ZnCdO$_2$ (P$\bar{6}$m2)
functional: RPA@r²SCAN
remark: doubtful: the cell and its end members may not have kept one structure
mixing energy relative to CdO and ZnO in the P63/mmc structure: 124.8 meV per atom

Zn$_5$CdO$_6$ (R32)
functional: GGA-PBEsol
remark: doubtful: the cell and its end members may not have kept one structure
mixing energy relative to CdO and ZnO in the P63/mmc structure: 23.64 meV per atom

ZnCd$_5$O$_6$ (R32)
functional: OFR2
remark: doubtful: the cell and its end members may not have kept one structure
mixing energy relative to CdO and ZnO in the P63/mmc structure: 20.34 meV per atom